Computed values

## Cs2CuCrF6 in I4/mmm
r2SCAN meta-GGA results
largest spin moment on one atom: 2.880 μB

## AlB5N6 in Amm2, under 4.5 GPa
PBE+D3(BJ) results
electron effective mass: 0.49 electron masses

## TiSi in Cmmm, +1% biaxial strain in the (010) plane
optB86b-vdW results
lowest optical phonon at the zone centre (negative if imaginary): 142.1 cm⁻¹

## BaPb2Sb2 in Cmc21
DFT (PBEsol) results
density: 7.596 g/cm³
mean distance to the nearest neighbour: 3.094 Å
lattice constant a: 4.811 Å
lattice constant b: 17.83 Å
lattice constant c: 8.106 Å
mean distance from the Pb site to its first shell of neighbours: 3.474 Å